Formula & Space group & Case & Theory & γ_surf [J m-2] \\
\hline
NiCrO4 & Cmcm & (112)-oriented surface & r2SCAN & 0.64 \\